{"formula": "AuBr4Rb", "sg": "P21/c, No. 14", "case": "V_{Br}, site 4e at 0.46 0.7 0.33", "xc": "r2SCAN+rVV10 with HSE06 band edges", "E(1+/0) - E_VBM [eV]": 0.87, "E_CBM - E(1+/0) [eV]": 1.56, "E(0/1-) - E_VBM [eV]": 2.02, "E_CBM - E(0/1-) [eV]": 0.42}
{"formula": "Ba5Sb4", "sg": "Cmce, No. 64", "case": "Te_{Sb}, site 8d at 0.2 0 0, in the growth that favours it most", "xc": "r2SCAN+rVV10 with HSE06 band edges", "defect formation energy with E_F halfway between the VBM and CBM [eV]": 0.32}
{"formula": "(100) TiW7 surface", "sg": "Im-3m, No. 229", "case": "outermost layer half a layer of W, subsurface TiW3", "xc": "r2SCAN", "vacuum work function [eV]": 3.8}
{"formula": "(0001) CClGd2 surface", "sg": "R-3m, No. 166", "case": "outermost layer Gd, subsurface C and, on the other side, outermost layer Cl, subsurface Gd", "xc": "r2SCAN", "averaged surface energy E_surf [J/m^2]": 0.52, "azimuthally averaged mean surface stress (tensile > 0) [N/m]": 0.1}